DFT results

Formula, System, Functional, Remark, Result
heavily doped SiGe (F-43m) with 0.926% substitution of Ge by Bi ([Bi] = 2.2×10²⁰ cm⁻³), "ordered alloy, periodic array of neutral dopants, at the undoped r2SCAN lattice, no spin-orbit coupling", TASK on r2SCAN geometries, not checked against measurements, calculated band gap of the pristine host 1.105 eV
am-InGaZnO4, "Zn atom (bonded to 4 O; 3.84 Å from the defect) at an O vacancy (charge 0; the missing O was bonded to 1 Ga and 2 Zn; nearest metals Zn at 1.6 Å, Ga at 1.7 Å, Zn at 1.8 Å, Zn at 2.7 Å and Zn at 3.3 Å)", DFT (r2SCAN), not checked against measurements; a learned potential made the glass; with the core hole its sign may differ, initial-state Zn 1s binding energy relative to the average for zinc in the defect-free film -0.06 eV; initial-state Zn 1s core-level binding energy shift relative to the same atom in the defect-free structure -0.07 eV